DFT results

r2SCAN+rVV10, with independent particles predicts that BaTiSe3 (space group P63/mmc) has a film's extinction coefficient k at 365 nm of 1.39 and a film's refractive index n at 365 nm of 2.77. r2SCAN+U with the gap of HSE06, with independent particles gives rhombohedral perovskite CuLaO3 a film's extinction coefficient k at 365 nm of 2.10 and a film's refractive index n at 365 nm of 1.86. r2SCAN, with independent particles gives Tl3O4 (space group Fd-3m) a film's extinction coefficient k at 365 nm of 0.52 and a film's refractive index n at 365 nm of 1.94. r2SCAN with the gap of HSE06, with independent particles predicts that Ba3Cu2O5 (space group Immm) has a film's extinction coefficient k at 365 nm of 1.24 and a film's refractive index n at 365 nm of 1.96.